Simulation summary

Within HSE06 ΔSCF on r2SCAN+rVV10 geometries, an N atom (in C9H17HfN2O3; bonded to 2 C and Hf, and to Hf of the surface; one of 2 alike) of the adsorbed product of the step O-Hf(C5H5)(NMe2)2* + O3 → O-Hf(C5H5)(NMe2)(NMeCH2-OOOH)* (earlier: HfCp(NMe2)3 binds at O-H and loses NMe2 as HNMe2) on hydroxylated monoclinic HfO2(-111), with 2.3 terminal OH and 2.3 bridging OH per nm² (coverage 0.76 per nm²) (remark: not checked against measurements; the product may have lower forms) is found to have a nitrogen 1s core-electron binding-energy shift relative to N bonded to 2 C and Hf in gaseous HfCp(NMe2)3, averaged over 3 such atoms of 0.40 eV.
Within r2SCAN, an O atom (bonded to 1 Ga and 3 Zn; 3.03 Å from the defect) at interstitial H (charge -1; as a hydroxyl; nearest metals Ga at 2.5 Å, Zn at 2.6 Å, Zn at 2.7 Å, Ga at 2.7 Å and Ga at 3.6 Å) in amorphous Ga-Zn oxide (Ga:Zn = 1:1) (remark: such values missed their lab check; a learned potential made the glass; metals trap two of the electrons; includes a lasting rearrangement of the glass) is found to have a ¹⁷O quadrupole coupling C_Q (eQV_zz/h) of 2.41 MHz and a η_Q of 0.34.
gaseous Zn(MeCp)2 (name: bis(methylcyclopentadienyl)zinc) was studied in G0W0@ωB97X-D3(BJ)//ωB97X-D3(BJ), where its E_B of occupied level 1 (numbered from the HOMO, degenerate levels grouped) equals 7.6 eV.
one Si guest atom on a free-standing graphene sheet with a one-ring, six-atom pore whose 6 pore-edge carbons each hold one F (where it lands) was studied in r2SCAN+rVV10, where its harmonic wavenumber ν̃ of the highest-frequency guest mode (rigid membrane) equals 459 cm-1, its harmonic vib. freq. of the guest (2nd highest, frozen host) equals 147 cm-1 and its harmonic frequency of the adsorbate's 3rd highest mode (substrate held fixed) equals 110 cm-1.
Within B3LYP-D4/C-PCM, TS1 for Zr–O bond cleavage in Zr(OH)3-OZr(OH)3 (ZrO2 cluster model) by aqueous HF2⁻ (1 further explicit water, etchant at 1 mol/L, a path on which the metal first binds the new group; at this point: Zr-F forms) is found to have a length of the Zr–O bond to the leaving group of 1.972 Å, a modulus of the imaginary frequency ω_i of 77 cm-1, an incipient Zr–F bond length of 3.167 Å and a ∠(incoming group···central atom–leaving group) of 74 degrees.
Within PBEsol on HSE06 geometries, a magnesium-for-boron substitution next to antisite boron on the nitrogen sublattice in h-boron nitride (space group P63/mmc) (at the measured lattice, charge 0, spin 1/2, about C1 symmetry, nucleus: Mg with 3 N at 1.92 to 2.15 Å, part of the defect, 2.28 Å from the atom with the most spin) (remark: the isotropic part lacks core polarization) is found to have an isotropic HFCC of magnesium-25 of -18.5 MHz and an anisotropic ²⁵Mg hyperfine coupling constant b (A∥ = a + 2b) of -1.67 MHz.
Within r2SCAN with HSE06 band edges, a silicon interstitial in alpha-aluminum(III) oxide (remark: a lower state may be missing; the host's gap may be too narrow) is found to have an E_c − ε(2-/4-) of 0.59 eV.
Within optB88-vdW//rev-vdW-DF2, Al(EtCp)Cl adsorbed on Al-terminated NiAl(100) (remark: the same calculation in rev-vdW-DF2 missed its lab check; an adsorbate's ring lies on the surface, and has nearly left its metal; some starts fell apart, so it may be short-lived) is found to have a ΔE_form (ref. Al(s), CH4(g), HCl(g), H2(g)) of 3.02 eV.
Within PBEsol, the band of the rock of CH3 bonded to N (mixed with the antisymmetric deformation of CH3 bonded to N; the highest in wavenumber of 3 such; one mode per cell) at the reacting site after the step N-Hf(NH2)(NMe2)2* + NH3 → N-Hf(NH2)2(NMe2)* + HNMe2 (earlier: Hf(NMe2)4 binds at N-H and loses NMe2 as HNMe2, then NH3 replaces the grafted group's NMe2 with NH2, releasing HNMe2) on β-Si3N4(0001) surface terminated with 6.0 NH2 and 6.0 NH per nm² (1.5 nm² cell) (remark: such values missed their lab check in r2SCAN+rVV10; another conformer than in r2SCAN+rVV10; the product may have lower forms) is found to have a harmonic wavenumber of 1222 cm-1.
An O atom (neighbours In at 2.13 Å (which has 6 O), In at 2.13 Å (6 O), In at 2.14 Å (5 O), In at 2.45 Å (6 O)) in amorphous In-Ga oxide (In:Ga = 2:1) (defect-free, quenched sample 7, 1 eV broadening, energy scale calibrated to ZnO's measured peak) was studied in r2SCAN with half a core hole (remark: not checked against measurements; a learned potential made the glass), where its σ_peak (O K-edge absorption, 1st of 3 peaks) equals 1.15 Mb, its O K-edge absorption cross section at the 2nd of 3 peaks equals 0.95 Mb and its O K-edge absorption cross section at the 3rd of 3 peaks equals 0.45 Mb.
anatase TiO2:Lu,Ta (1 Lu and 1 Ta at Ti sites, 16-formula-unit cell) (lowest arrangement found, stress-free, space group Pm, the ideal anatase cell's axes a ≤ b) was studied in PBEsol on r2SCAN+rVV10 geometries (remark: this method missed its lab check), where its high-frequency dielectric constant along a equals 6.50, its ion-clamped dielectric constant along b equals 6.49 and its high-frequency dielectric constant along c equals 5.91.
the reaction cyclo[C(CH2)CCHCHCH]* → cyclo[CCCHCHCH]* + CH2* on Si-terminated ZrSi2(021) (axes c < a < b) was studied in RPBE//rev-vdW-DF2 (remark: the barrier may be far too high, as the path may not begin at the reactant's lowest pose), where its activation barrier relative to the adsorbed reactant equals 1.40 eV.
the reaction HCl* → Cl* + H* on Si-terminated NbSi2(10-12) precovered with 9.1 Cl per nm² (1.53 nm² cell) was studied in r2SCAN+rVV10//rev-vdW-DF2 (remark: not checked against measurements; the surface itself rearranges; the layer rearranges into a lower form than its reference; the layer rearranges into a higher form than its reference, and a lower one may exist; the layer has a lower arrangement that the search missed; the search may have missed a lower arrangement of the layer; may include a further rebuilding of the surface), where its reaction energy at infinite separation of the adsorbed species equals -1.37 eV.
Within r2SCAN+rVV10, Ca- and W-codoped o-ZrO2 (Pca2₁), Ca at 3.12% and W at 3.12% of the cation sublattice (stress-free, one quasi-random Zr30CaWO64 cell) is found to have a unit-cell volume per cation site of 33.98 Å3 and a mean polar off-site displacement of the anion sublattice from fluorite of 0.284 Å.
Within DLPNO-CCSD(T)/CBS//B3LYP-D4 plus ωB97M-V/SMD solvation, the aqueous oxidation of the Si-Si bond of SiH3-SiH3 (a cluster model of silicon) by H2O2 (4 further explicit waters, etchant at 1 mol/L, an alternative to the lowest path found, multistep oxidation) (remark: this method missed its lab check) is found to have an effective activation Gibbs energy at 25 °C (maximum rise above the lowest preceding minimum, reactants included) of 127.6 kJ mol⁻¹.
Within r2SCAN ΔSCF on r2SCAN+rVV10 geometries, a C atom (bonded to 3 H and O) of intact adsorbed MeOH on hydroxylated hexagonal La2O3(0001), with 10.0 OH per nm² (coverage 0.83 per nm²) (remark: its lab check passed, but had no case like this; one of several forms of this termination; the surface is metastable, as it has a lower form; a bond of the surface opens; a little less sure, as it converged slowly) is found to have a binding energy E_b of the carbon 1s level with respect to the vacuum level of the surface without adsorbates (calibrated to one measured line) of 290.49 eV.
W on Ga's site in α-Ga2O3 (space group R-3c) (charge +3, no free-carrier scattering, 1e20 defects/cm³, averaged over directions) was studied in r2SCAN + T-matrix and Boltzmann transport (remark: this method missed its lab check on dopants that give free carriers; the defect's scattering is probably a little low), where its lattice thermal conductivity at 300 K with defect scattering from force-constant changes only equals 13.7 W/(m·K).
A missing arsenic atom next to a nitrogen-for-arsenic substitution in gallium monoarsenide (charge +3, Cs symmetry, atom: the defect's N, with 4 Ga as neighbours) was studied in r2SCAN, where its on-site IFC along the stiffest principal axis (rest of the lattice fixed) equals 13.6 eV/Å², its on-site force constant along the intermediate principal axis (all other atoms fixed) equals 9.85 eV/Å² and its on-site IFC (softest axis, other atoms fixed) equals 8.01 eV/Å².
An indium-for-tin substitution next to an indium-for-tin substitution in rutile tin(IV) oxide (charge +1, spin 3/2, about C1 symmetry, nucleus: O with 2 Sn at 2.16 to 2.18 Å and 1 In at 2.30 Å, 3.37 Å from the atom with the most spin) was studied in r2SCAN on HSE06 geometries (remark: a lower, rearranged state exists; a state with opposed spins is lower; the ground state is unsure), where its nuclear quadrupole coupling constant of ¹⁷O equals -10.3 MHz and its Voronoi spin population of the atom equals 0.744 electrons.
Te on Si's site next to Zn on Si's site in diamond cubic Si (space group Fd-3m) (charge +1, spin 1/2, about Cs symmetry, nucleus: Si with 4 Si at 2.36 to 2.37 Å, 3.8 Å from the atom with the most spin, mean of 2 alike) was studied in DD-PBE0 on HSE06 geometries (remark: probably depends on the cell's size), where its Voronoi spin population of the atom equals 0.025 electrons.
a 4-atom Re cluster on bare C54-TiSi2(001) (lowest form found, unreacted with the surface) was studied in RPBE (remark: the same calculation in r2SCAN+rVV10 missed its lab check; rests on an intact structure that is metastable against reacting with the surface; the thin slab distorts; the surface is metastable, as it has a lower form), where its cluster binding energy per atom vs. separated adatoms on the surface (positive = bound) equals 0.85 eV, its binding energy of one atom to the rest of the adsorbed cluster, relative to an isolated adatom (positive if bound) equals 2.07 eV, its energy per metal atom referenced to the bulk phase of the metal equals 1.20 eV, its mean adsorption energy per atom relative to free atoms (positive = exothermic) equals 5.84 eV and its fragmentation energy into adsorbed clusters of 2 and 2 atoms equals 2.07 eV.
The etch step *In + *OH + HF(g) + NH3(g) → *In-F + H2O(g) + NH3(g) (HF turning OH into H2O, with NH3 as the proton's relay) on hydroxylated bixbyite In2O3(111) with 3.4 bridging OH per nm² (1.78 nm² cell) was studied in r2SCAN+rVV10 (remark: the saddle covers only a later part of the step), where its outward dipole moment of the cell at the TS relative to the unreacted surface equals 0.24 e Å.
Ce-doped cubic SrTiO3 (Pm-3m) with 12.5% of the Ti sites substituted (2.1×10²¹ cm⁻³) (periodic array of neutral dopants, at the undoped r2SCAN lattice, no spin-orbit coupling) was studied in r2SCAN (remark: not checked against measurements; forms that distort the whole host were lower), where its ΔE_VBM (doped minus undoped, host cores aligned) equals -0.096 eV, its band-unfolding weight of the VBM state equals 98 %, its percentage contribution of cerium to the valence band maximum (VBM) equals 0.0 %, its conduction-band shift ΔE_c relative to the undoped crystal, aligned at the host cores equals 0.068 eV, its Bloch spectral weight of the CB edge equals 64 % and its Ce share of the CB edge equals 0.2 %.
Within BEEF-vdW on rev-vdW-DF2 geometries, an ordered monolayer of the amine C12H27N (R-NH2 → RNH2*, R = dodecyl) on clean Ni(111) (3.85 molecules per nm², 1 per cell) (remark: not checked against measurements) is found to have an average reaction energy per adsorbate (uncoated surface and gas as reference, negative = favourable) of -0.97 eV and a surface work function prior to functionalisation of 5.28 eV.
an O vacancy near the interface of SiO2 on the polar faces of GaN (3.0 Å into the amorphous SiO2 from interface 1, the Ga face, (0001), of GaN against SiO2, total charge +1, reaction: Si-H-Si → Si-Si + H on a nearby anion) was studied in r2SCAN (remark: one path at one site in one model; the products have a lower arrangement; only H's modes are counted; not checked against measurements), where its zero-point vibrational energy (ZPVE) correction to the forward barrier height, with H equals -0.089 eV, its change in forward barrier height due to zero-point energy, deuterated equals -0.063 eV, its ZPE correction to the reverse activation energy (H) equals -0.162 eV, its ZPE correction to the reverse activation energy (D) equals -0.115 eV, its ZPE correction to the reaction energy (H) equals 0.073 eV and its reaction-energy shift from zero-point motion for ²H equals 0.052 eV.
A Zn atom (with a share of the trapped electrons; neighbours O at 2.05, 2.07 and 2.13 Å; nearest metal Ga at 2.46 Å; 1.16 Å from the defect) at an O vacancy (charge 0; the missing O was bonded to 1 Ga and 3 Zn; nearest metals Zn at 1.2 Å, Ga at 1.9 Å, Zn at 2.3 Å, Zn at 2.6 Å and Zn at 3.6 Å) in a-InGaZnO (In:Ga:Zn = 2:1:2) was studied in r2SCAN ΔSCF (remark: not checked against measurements; a learned potential made the glass), where its Zn 2p binding energy relative to the average for zinc in the defect-free film equals 0.29 eV.
The recoil ejection of AlBr from the surface of initially bare Al(110), then modified (added Br: 6.7 per nm²) (kick along the outward normal to the group AlBr as a whole with ligands that it shared with its neighbours, which has 7 Al-Al, 1 Al-Br and 1 Br-Al bonds to the surface and whose Al lies 2.24 Å below the highest atom, 0.90 nm² cell at 0 K, one trajectory after a recoil of 3.651 eV) was studied in r2SCAN molecular dynamics, where its restoring force on AlBr at 195.98 fs equals 0.83 eV/Å, its restoring force on AlBr at 246.62 fs equals 0.45 eV/Å and its restoring force on AlBr at 305.06 fs equals 0.11 eV/Å.
Within r2SCAN+rVV10, iPrOH adsorbed on bare wurtzite ZnO(10-10) (coverage 0.75 per nm², intact) is found to have a d_min(O_ads-Zn_surf) of 2.02 Å, a shortest hydrogen bond (O-H···O), adsorbate H to acceptor of 1.58 Å, a largest O-H bond length change upon adsorption of 0.054 Å and a largest C-O bond length change upon adsorption of 0.014 Å.
Within transition-state theory on r2SCAN+rVV10, a single Pt adatom on diamond(111), with one H on each top C atom (remark: this method missed its lab check on barriers; it has partly or wholly broken a bond of the surface; the prefactor is assumed, and may be tenfold off) is found to have a hopping rate per path in the easiest direction at 25 °C of 3.2e-17 s⁻¹, a hopping rate per path in the easiest direction at 100 °C of 3.1e-11 s⁻¹, a hopping rate per path in the easiest direction at 250 °C of 0.00022 s⁻¹ and a hopping rate per path in the easiest direction at 400 °C of 1.5 s⁻¹.
Within r2SCAN+rVV10, HBr on unpassivated, bare Cu(110) (coverage 0.93 per nm², reacted: split into Br (on Cu) and H (on Cu), 1 Br-H bond opened) is found to have a d_min(Br_ads-Cu_surf) of 2.37 Å and a d_min(H_ads-Cu_surf) of 1.69 Å.
Mo (bcc) sigma-5 (310)[001] symmetric tilt boundary containing Pd (one solute atom per 0.78 nm²) was studied in r2SCAN (remark: only its sign was checked against measurements), where its change in ideal work of separation per segregant atom, Rice-Wang thermodynamic model, segregant at its most favourable site on either fracture surface (negative if embrittling) equals -1.12 eV and its change in work of separation per area, solute in the most favourable surface site on either side of the fracture equals -0.23 J/m2.
An O atom (neighbours Ga at 1.86 Å (which has 4 O), Zn at 2.03 Å (3 O), In at 2.15 Å (6 O), Zn at 2.45 Å (5 O); 3.5 Å from the defect) at an O vacancy with one H 3.7 Å away (charge -1; as H on metal; the missing O was bonded to 2 In and 2 Zn; the metals nearest to the vacant site are Zn at 1.8 Å, In at 2.0 Å, Zn at 2.3 Å, In at 2.7 Å and In at 3.4 Å) in a-InGaZnO (In:Ga:Zn = 5:1:6) was studied in r2SCAN (remark: not checked against measurements; a learned potential made the glass; it may ionize in a larger cell; metals trap two of the electrons, and in HSE06 such forms are almost never as stable as charge +1; without the cell's charged background, about 0.2 eV higher per unit of positive charge; with the core hole its sign may differ), where its initial-state oxygen 1s core-electron binding energy minus its mean value in the film without defects equals -0.41 eV and its O 1s BE shift (initial state only, same atom, defective minus pristine) equals -0.70 eV.